First-principles data

crystal & symmetry & method & remark & energy of mixing from Pt2Ge and Pd2Ge in the P-62m structure [meV/atom] \\
\hline
palladium platinum germanide (Pd5PtGe3) & Amm2 & DFT-PBEsol & doubtful: it includes the strain energy of another functional's geometry & -15.35 \\
Pd2Pt4Ge3 & Amm2 & PET-OMat-S (machine-learned potential) & doubtful: the cell and its end members may not have kept one structure & -35.75 \\